Computed values

* wurtzite ZnO in P63mc, Cu on Zn's site next to F on O's site, charge +1, spin 1/2, about Cs symmetry, nucleus: Cu with 3 O at 1.87 to 1.90 Å, part of the defect and with the most spin: r2SCAN on HSE06 geometries (remark: transition-metal guests' couplings missed their lab check; the orbital term is left out, and may be large) ⁶³Cu anisotropic hyperfine constant b (A∥ = a + 2b) -235 MHz
* elemental silicon, substitutional Cu impurity (Cu_Si), charge 0, spin 1/2, about Cs symmetry, nucleus: Cu with 4 Si at 2.28 to 2.37 Å, part of the defect, 2.37 Å from the atom with the most spin: HSE06 (remark: transition-metal guests' couplings missed their lab check; not the lowest state that a search found; not HSE06's ground state; may be spin-contaminated; sensitive to the k-mesh; rough, as it's sensitive to the k-mesh; the orbital term is left out, and may be large) ⁶³Cu anisotropic hyperfine constant b (A∥ = a + 2b) -92.0 MHz
* alpha-quartz silicon(IV) oxide, Cu–C complex (Cu_i–C_O), charge 0, spin 1/2, about C1 symmetry, nucleus: Cu with 1 C at 1.82 Å and 1 O at 1.94 Å, part of the defect, 1.82 Å from the atom with the most spin: r2SCAN on HSE06 geometries (remark: transition-metal guests' couplings missed their lab check; the orbital term is left out, and may be large) ⁶³Cu anisotropic hyperfine constant b (A∥ = a + 2b) -61.0 MHz